HSE predicts that Ga on N's site in wurtzite GaN [P63mc] (charge +1, spin 3/2, about C3v symmetry, nucleus: Ga with 4 N at 1.92 to 1.95 Å, 4.99 Å from the atom with the most spin, mean of 6 alike) (remark: the isotropic part lacks core polarization) has a principal ⁶⁹Ga hyperfine value (smallest in size) of 8.87 MHz, a principal ⁶⁹Ga hyperfine value (middle in size) of 9.26 MHz and a principal ⁶⁹Ga hyperfine value (largest in size) of 12.7 MHz. r2SCAN+rVV10 gives a surface Hf atom (bonded to 6 O, and to N of the adsorbate; 1.7 Å below the adsorbate-free surface's top heavy atom; one of 2 alike) beside intact adsorbed Zr(NMe2)4 on monoclinic HfO2(-111) hydroxylated to 2.3 bridged and 2.3 terminal OH groups/nm² (areal coverage of 0.76 per square nanometer) (remark: at best metastable, as a reacted form is lower) a shortest bond length Hf-O of 2.11 Å, a longest bond length Hf-O of 2.27 Å and a bond length Hf-N (to the adsorbate) of 2.34 Å. rev-vdW-DF2 gives the AlH(CH3)2 + NiCl2 → AlH(CH3)2Cl + NiCl reaction with all species adsorbed on Al/Ni-terminated NiAl(110) (remark: this method missed its lab check; only an estimate, as no saddle converged; further bonds break past the saddle) an activation barrier from the separately adsorbed reactants of 1.04 eV. transition-state theory on rev-vdW-DF2//r2SCAN+rVV10 gives dicarbonyl(methylcyclopentadienyl)(nitrosyl)molybdenum adsorbed on a full inhibitor layer of bis(dimethylamino)dimethylsilane (bound by SiMe2(NMe2)2 + H* → SiC4H12N* + C2H7N; 1.8 per nm²), less one molecule per cell, on amorphous Al2O3 with 7.2 OH per nm² (1.11 nm² cell) (remark: not checked against measurements; one patch of a glass that a learned potential made; the slab has a lower form; with estimated vibrations) a Arrhenius activation energy of molecular desorption (250 °C) of 0.83 eV, a log10 of the rate constant of molecular desorption in s⁻¹ (150 °C) of 9.3, a log10 of the rate constant of molecular desorption in s⁻¹ (250 °C) of 11.2 and a log10 of the rate constant of molecular desorption in s⁻¹ (350 °C) of 12.5. r²SCAN gives P on Si's site next to interstitial H in Si2N2O [Cmc21] (charge -2, C1 symmetry, atom: the defect's H, with 1 N as neighbours) (remark: may depend on the cell's size and k-points) an on-site force constant (stiffest axis, with all other atoms held) of 22.2 eV/Å², an on-site force constant (middle axis, with all other atoms held) of 6.33 eV/Å², an on-site force constant (softest axis, with all other atoms held) of 3.26 eV/Å² and a harmonic zero-point energy with H less that with D of 83 meV. transition-state theory on r2SCAN+rVV10 predicts that pentakis(dimethylamido)tantalum adsorbed on a full inhibitor layer of bis(dimethylamino)dimethylsilane (bound by SiMe2(NMe2)2 → SiC6H17N2* + ½ H2; 1.9 per nm²), less one molecule per cell, on clean (0001) facet of Ru (1.57 nm² supercell) (remark: not checked against measurements; with estimated vibrations) has a Arrhenius activation energy of molecular desorption (250 °C) of 1.14 eV, a log10 of the prefactor of molecular desorption in s⁻¹ (250 °C) of 19.6, a log10 of the rate constant of molecular desorption in s⁻¹ (150 °C) of 6.0, a log10 of the rate constant of molecular desorption in s⁻¹ (250 °C) of 8.6 and a log10 of the rate constant of molecular desorption in s⁻¹ (350 °C) of 10.4. LC-ωPBE-D3(BJ)/SMD//B3LYP-D4 gives Si–O bond hydrolysis of the low-k SiCOH model cluster Si(CH3)2(OH)-OSiH3 in liquid water (3 additional explicit water molecules, pure water, associative mechanism) (remark: this method missed its lab check) a Gibbs energy of the reactant complex relative to the separated reactants (25 °C) of 16.9 kJ/mol, a Gibbs energy of the intermediate relative to the separated reactants (adduct, 25 °C) of 130.0 kJ/mol and a Gibbs energy of the product complex relative to the separated reactants (25 °C) of 29.4 kJ/mol. LAK on r2SCAN geometries gives an O atom (neighbours Ga at 1.83 Å (which has 3 O), In at 2.18 Å (5 O), In at 2.19 Å (5 O); 2.8 Å from the defect) at an O vacancy holding one H (charge 0; as H on metal; the missing O was bonded to 1 In and 2 Ga; nearest metals Ga at 1.6 Å, In at 2.1 Å, Ga at 2.4 Å, In at 3.5 Å and Zn at 3.5 Å) in low-density a-InGaZnO4 (ρ = 5.53 g/cm³) (remark: a learned potential made the glass; this form is never the stable one in HSE06) a net s spin on the atom (in its PAW sphere) of 0.010 electrons and a net p spin on the atom (in its PAW sphere) of 0.146 electrons. unimolecular rate theory on r2SCAN-D4//PBE0-D3(BJ) gives gaseous TaI4 (10 Pa in a N2 background of 100 Pa) (remark: the same calculation in ωB97M-V missed its lab check on main-group rates) a log10 of an upper bound on the total one-step unimolecular decomposition rate in s⁻¹ (100 °C) of -24.9, a log10 of an upper bound on the total one-step unimolecular decomposition rate in s⁻¹ (200 °C) of -16.5, a log10 of an upper bound on the total one-step unimolecular decomposition rate in s⁻¹ (300 °C) of -11.2, a log10 of an upper bound on the total one-step unimolecular decomposition rate in s⁻¹ (400 °C) of -7.6 and a temperature at which an upper bound on the total one-step unimolecular decomposition rate reaches 0.01 s⁻¹ of 675 °C. r²SCAN predicts that F-43m 3C-SiC with Bi impurities filling 6.25% of the C sites (N_Bi = 3.0×10²¹ cm⁻³) (periodic dopants in charge state q = 0, undoped lattice parameters from r2SCAN) (remark: the same calculation in HSE06 missed its lab check) has a change from spin-orbit coupling in the optical effective mass (undoped host with as many electrons in rigid bands) of 0.0 %. GGA-PBEsol gives the rutile modification of TiO2 ((101) film at 0% biaxial strain, space group I212121, the ideal rutile cell's axes) (remark: the same calculation in PBEsol on the r2SCAN+rVV10 structure missed its lab check; its symmetry isn't settled) an optical permittivity along a of 7.29, an optical permittivity along b of 7.29 and an optical permittivity along c of 8.80. ωB97M-V/SMD//B3LYP-D4 predicts that the acid hydrolysis reaction of Si(OH)3-OAl(OH)2(H2O) with H3O⁺ (aqueous Si–O cleavage, Al silicate cluster model) (3 additional explicit water molecules, 1 M etchant, associative mechanism) (remark: this method missed its lab check; in ωB97M-V/SMD it lies below a neighboring minimum, so is no barrier from that side; includes the metal's uptake of water; the metal may hold too few waters; forms with a further bridge, which can be much lower, were left out) has a Gibbs energy of the first transition state relative to the separated reactants (Si-O forms and 2 H transfers, 25 °C) of 44.8 kJ/mol. HSE predicts that Bi on the Si site (BiSi) in β-trisilicon tetranitride [No. 176] (μ_tot(q = 0) = 1 μB, μ_tot(q = -1) = 0 μB, q = 0 in a metastable atomic configuration) (remark: it has rearranged away from the named sites; one charge is never the lowest (negative U)) has a mass-weighted displacement ΔQ between the charge states (0/-1) of 1.14 amu^½ Å and a largest displacement of an atom between the charge states (0/-1) of 0.11 Å. rev-vdW-DF2 on r2SCAN+rVV10 geometries gives one NO molecule in Si42C10O64 model of amorphous silicon oxycarbide containing 9 at.% carbon and no hydrogen (remark: not checked against measurements; the glass is a bond-switching model; the search can miss sites where the gas takes an electron or reacts) a solution energy at the lowest site (from the free gas, negative if bound, median over 5 cells) of -0.33 eV. GGA-PBEsol predicts that the band of the Si-O stretch of OH bonded to Si (mixed with the bend of OH bonded to Si; motion of the slab's own bonds; 2 modes per cell) at the reacting site before the step Mo(CO)6 → Mo(CO)5* + CO on hydroxylated (101) face of α-cristobalite SiO2 with 4.9 OH nm⁻² present as single silanols (cell area 1.6 nm²) has a mean length of the stretching bonds of 1.642 Å. PBE0-D3(BJ)//ωB97X-D3(BJ) predicts that the gas-phase dissociative electron attachment e⁻ + InMe2(nBu) → InMe(nBu) + CH3⁻ (remark: not checked against measurements) has a thermochemical threshold energy at 0 K of 2.69 eV. r2SCAN + T-matrix predicts that Ga on Si's site in zinc-blende GeSi [F-43m] (ordered model, charge -1) (remark: not checked against measurements; the real, disordered material conducts heat much less well) has a resonant phonon-scattering frequency of 2.4 THz. ωB97M-V//ωB97X-D3(BJ) predicts that the product complex of the gas-phase ligand exchange Pt(acac)2 + AlH(CH3)2 → PtH(acac) + Al(acac)(CH3)2 (singlet; acac: acetylacetonate) (remark: not checked against measurements) has an enthalpy at 298 K relative to the separated reactants of -278.2 kJ/mol. PBE0-D3(BJ)//ωB97X-D3(BJ) predicts that the gas-phase dissociative ionization e⁻ + TiMeCl2 → TiCl2 + CH3⁺ + 2 e⁻ (remark: not checked against measurements) has a thermochemical threshold energy at 0 K of 12.46 eV. r2SCAN+rVV10 gives a freestanding Hf0.5Zr0.5O2 membrane with (-101) faces and 8 cation layers, derived from the monoclinic P21/c polymorph (Hf and Zr ordered on alternate planes, bare slab biaxially strained by +3%) (remark: not checked against measurements) an in-plane stress along the cell's 5.37 Å edge (of the equally strained bulk crystal, positive if tensile) of 11.93 GPa, an in-plane stress perpendicular to the cell's 5.37 Å edge (of the equally strained bulk crystal, positive if tensile) of 10.41 GPa, an in-plane shear stress magnitude along the cell's 5.37 Å edge (of the equally strained bulk crystal) of 0.02 GPa, a surface stress along the cell's 5.37 Å edge (positive if tensile) of -4.70 N/m, a surface stress perpendicular to the cell's 5.37 Å edge (positive if tensile) of 1.33 N/m and a magnitude of the shear surface stress along the cell's 5.37 Å edge of 0.02 N/m. r2SCAN with HSE06 band edges + a polaron self-interaction correction predicts that Zr on the Li site (ZrLi) in ferroelectric lithium metatantalate (remark: less sure for a partly filled d or f shell; a charge may not be stable; the host's gap is unsure) has a transition level above valence band (+3/+2) of 4.74 eV, a transition level below conduction band (+3/+2) of 0.70 eV, a transition level above valence band (+2/+1) of 4.83 eV and a transition level below conduction band (+2/+1) of 0.60 eV. r²SCAN predicts that the H interstitial at the interface of coherently strained Si0.75Ge0.25 on Si(001) (1.3 Å into the Si0.75Ge0.25 from interface 1, bonded to 2 Si at charge +1, bonded to 1 Si at charge -1, Fermi level at the VBM of Si0.75Ge0.25, against H2 molecules) (remark: one site in one model; not checked against measurements) has a formation energy (charge 0) of 1.70 eV and a formation energy (charge -1) of 1.91 eV. binary-encounter-Bethe (BEB) theory on Hartree-Fock orbitals with an ωB97M-V threshold predicts that gaseous Mo(CO)5(PMe3) (name: pentacarbonyl(trimethylphosphine)molybdenum) (remark: not checked against measurements; Hartree-Fock's electronic state may differ from DFT's) has a total electron-impact ionization cross section at 8 eV of 0.208 Å², a total electron-impact ionization cross section at 10 eV of 1.36 Å², a total electron-impact ionization cross section at 12 eV of 2.58 Å², a total electron-impact ionization cross section at 15 eV of 4.47 Å², a total electron-impact ionization cross section at 20 eV of 9.40 Å² and a total electron-impact ionization cross section at 30 eV of 18.7 Å². HSE06 ΔSCF on r2SCAN+rVV10 geometries gives a surface O atom (bonded to 4 Zn; 1.0 Å below the surface's top heavy atom; one of 8 alike) of bare wurtzite ZnO(10-10) a core-level O 1s binding energy (from the vacuum level, calibrated to one measured line) of 535.76 eV and a core-level O 1s binding-energy shift (relative to the substrate's own line) of 0.39 eV.